Simulation summary

According to DFT-PBEsol, Mg₂Sr₂SiGe (P4mm) (-1.5% uniaxial deformation along [110]) has a near-Fermi-level density of states (DOS, window half-width ≈ 0.2 eV) of 0.114 states/eV per atom, an E(ε) − E(0) of 1.523 meV per atom and a σ (uniaxial, tension positive) of -1.280 GPa.

At the hybrid DFT (HSE06) level, the magnesium lead fluoride MgPbF₆ (R3̄) (remark: without LO-TO splitting) shows a highest-frequency Γ mode without LO–TO splitting of 596 1/cm.

According to DFT-PBEsol, AlSbO3 (R3m) (remark: doubtful: two programs disagree under PBEsol) has a lattice thermal conductivity at 300 K, averaged over x, y and z of 7.859 W/m·K, a lattice thermal conductivity perpendicular to the c axis at 300 K of 8.246 W/m·K, a κ_L,c(300 K) of 7.085 W/m·K and an isotopically pure lattice thermal conductivity κ_pure at 300 K, averaged over x, y and z of 7.888 W/m·K.

At the DFT-PBEsol level, the scandium magnesium oxide Sc₃MgO (Pm3̄m) shows a ΔH_f of -1.3 eV/atom.

At the HSEsol+SOC level, Ti2NbAl3 (Cmmm) shows a theoretical energy gap of 0.0 eV.

At the optB88-vdW level, Cs3TaSe2Po2 (Fmm2) shows a volume per atom of 47 Å³ per atom.

At the LAK level, Ti₂CSb (R3̄m) shows a volume per atom of 16 Å³ per atom.

At the DFT-PBEsol level, Y6In2GaP3 (C2/m) (+0.5% biaxial strain in the (010) plane) shows a volume per atom of 25 Å³ per atom.

At the DFT-PBEsol level, In₃Ga₂P₂Bi₃ (C2) shows a ΔH_f of 0.0 eV/atom.

At the MS-B86bl level, Ti3BC3 (P4/mmm) shows a ΔH_f of -0.8 eV/atom.

At the r2SCAN+rVV10 level, MgCN2 (R-3m) shows a volume per atom of 11 Å³ per atom.

According to DFT (r2SCAN), the lanthanum platinum germanide La₂PtGe (Amm2) has a near-Fermi-level density of states (DOS, window half-width ≈ 0.2 eV) of 0.400 states/eV per atom, an average band velocity magnitude at E_F of 3.843 10⁵ m/s, an orientationally averaged unscreened plasma frequency of 2.640 eV and a directionally averaged resistivity–mean free path product of 32.65 10⁻¹⁶ Ω m².